DFT results

* O3* → O2* + O* on Ir(211) at an hfac precoverage of 1.6 nm⁻², 1.82 nm² cell, hfac: hexafluoroacetylacetonate: rev-vdW-DF2 (remark: this method missed its lab check on clean surfaces' barriers; a stray imaginary mode, so a lower structure may lie near; no saddle was found on the path) energy at the proposed path's maximum minus that of the non-interacting adsorbed products 2.96 eV, maximum energy along the proposed reaction path, relative to the gas-phase reactant -3.55 eV
* reaction SiH2I2* → SiHI2* + H* on Si-terminated TaSi2(10-12) precovered with 3.9 N(CH3)2 per nm², cell cross-section 1.53 nm^2: optB88-vdW//rev-vdW-DF2 (remark: the same calculation in rev-vdW-DF2 missed its lab check on clean surfaces' barriers; the surface itself rearranges; the layer rearranges into a higher form than its reference, and a lower one may exist; the barrier may be far too high, as the top wasn't joined to the reactant; no saddle, as the path falls straight to the products) energy at the proposed path's maximum minus that of the non-interacting adsorbed products 0.84 eV
* the reaction Si3H8* → SiH3SiH2* + SiH3* on Si-terminated CoSi2(111) precovered with 6.3 CH2CHCH2 per nm², 1.12 nm² cell: rev-vdW-DF2 (remark: this method missed its lab check on clean surfaces' barriers; the surface itself rearranges; the layer rearranges into a higher form than its reference, and a lower one may exist; the search may have missed a lower arrangement of the layer; no saddle, and the path may rise further) energy at the proposed path's maximum minus that of the non-interacting adsorbed products 1.48 eV